Compound & Symmetry & Case & Theory & Remark & Result \\
\hline
amorphous Si3N4 with surface densities of 4.3 NH2 and 4.3 NH per nm² & - & MoCl5 adsorbed on a full inhibitor layer of benzenethiol (bound by PhSH + NH2* → C6H5S* + NH3; 3.4 per nm²), less one molecule per cell,, lateral cell area 1.16 nm², under 10 Pa of gas & transition-state theory on r2SCAN+rVV10 & not checked against measurements; one patch of a glass that a learned potential made; the slab has a lower form; with estimated vibrations & log10(equilibrium coverage) of the molecularly adsorbed species at 400 °C, as a fraction of sites and with reactions neglected -5.8 \\
elementary step Rh(CH2CHCHCH2)* + O* → Rh(CH2CHCCH2)* + OH* on Rh(211) & - & - & harmonic transition-state theory on RPBE//rev-vdW-DF2 & - & log10 of the forward reaction rate per site in s⁻¹ at unit coverages and 200 °C -7.0; log10 of the forward reaction rate per site in s⁻¹ at unit coverages and 300 °C -3.6; log10 of the forward reaction rate per site in s⁻¹ at unit coverages and 400 °C -1.1; log10 of the reverse reaction rate per site in s⁻¹ at unit coverages and 300 °C -2.8 \\
elementary step Al(CH3)BrCl* + * → Al(CH3)Cl* + Br* on Al3Ta(110) with Al termination & - & - & rev-vdW-DF2 & this method missed its lab check & activation energy (Ea) relative to the adsorbed reactant state 0.43 eV; apparent activation energy relative to the gas-phase reactant -1.62 eV \\
breakup of the free negative ion TaH2⁻ into TaH and H⁻ fragments & - & - & ωB97M-V//ωB97X-D3(BJ) & not checked against measurements; a ground state's spin is unsure & dissociation energy at 0 K 2.87 eV \\
sinoite (Si2ON2) & - & substitutional As impurity at the Si site (As_Si) & DD-RSH-CAM & - & dNN(As–N) at q = -4 1.94 Å; As displacement from the ideal lattice site, charge state -4 1.33 Å \\
Cu3Pd & Pm-3m & superlattice extrinsic stacking fault (SESF) on (111), same fault vector 1/3[-1-12] applied at two adjacent planes in turn & LDA on r2SCAN geometries & the same calculation in r2SCAN missed its lab check & fault energy per unit area 18.3 mJ/m² \\
L21 Cu2ScAl & - & - & RPBE & not checked against measurements & total Fermi surface area, summed over both spins 24.4 Å⁻²; mean Fermi velocity vF 6.25 ×10⁵ m/s; DOS at EF 0.415 states/(eV atom) \\
solid Zr(hmds)2Cl2 & - & molecular crystal, space group P212121, 4 formula units per primitive cell, hypothetical packing copied from the Ti analogue & rev-vdW-DF2 & the real compound may be bridged, and far less volatile & mean r(Zr–Cl) 2.391 Å; mean r(Zr–N) 2.038 Å; smallest intermolecular Cl–H separation 2.84 Å; smallest intermolecular C–H separation 2.80 Å; minimum intermolecular H–H distance 2.25 Å \\
orthorhombic antipolar Hf0.5Zr0.5O2 (space group No. 61, Pbca) containing germanium on 6.25% of its cation sites & - & +3% biaxial strain relative to the polar phase's (111) plane, lowest-energy orientation for this phase, one Hf15Zr15Ge2O64 SQS cell & r2SCAN+rVV10 & not checked against measurements & ΔE relative to the m-phase film 70.0 meV per formula unit \\
amorphous 10:1:1 indium-gallium-zinc oxide & - & In atom (bonded to 6 O; 3.53 Å from the defect) at interstitial H (charge +1; as a hydroxyl; nearest metals In at 2.5 Å, In at 2.6 Å, Zn at 2.8 Å, In at 3.1 Å and Ga at 3.3 Å) & HSE06 on r2SCAN geometries & such values missed their lab check, which had only other elements; a learned potential made the glass & ¹¹⁵In nuclear quadrupole coupling constant (C_Q) -235 MHz \\
stack of MoSe2, MoSe2 and WSe2 (bottom to top) in AbA CaC BcB stacking & - & atomic planes listed from the bottom, A/B/C for anions, layers strained to share one in-plane unit cell & optB86b-vdW & not checked against measurements & E_VBM − E_vac (top side) -5.123 eV; CBM vs. vacuum (top surface) -4.042 eV \\
the aqueous cleavage of the Si-N bond of Si(NH2)(OH)2-NHSiH3 (a cluster model of silicon nitride) by HF2⁻ & - & 3 further explicit waters, etchant at 1 mol/L, associative path & r2SCAN-D4/SMD//B3LYP-D4 & this method missed its lab check; the change with temperature is unreliable; probably overstates the barrier, as another protonated group would leave first; ωB97M-V's Si-N barriers are far below those from measured etch rates & log10 of the Eyring rate constant per bond (s⁻¹) at 80 °C and 1 M etchant 5.5 \\